First-principles data

Compound; Space group; Case; expt.; Functional; Remark; Maximum zone-center phonon frequency (no LO-TO splitting) [cm-1]
MoO3; P63; -1.2% biaxial strain in the (10-10) plane; unstrained MoO3 (Pnma): highest zone-centre phonon = 1004 cm⁻¹ (298 K, b_u Mo-O1 stretch, infrared spectroscopy); PBEsol; without LO-TO splitting; 971
SrGaAlTe4; P4/nbm, No. 125; -; -; r2SCAN+D3(BJ)-ATM; without LO-TO splitting; 333
Nb2O5; C2/m; +3% uniaxial strain along [001]; unstrained Nb2O5 (N, C2/m): highest zone-centre phonon = 995 cm⁻¹ (298 K); r2SCAN; without LO-TO splitting; 967
Mg3Zn3SiO8; C2/m; -; -; r2SCAN; without LO-TO splitting; 651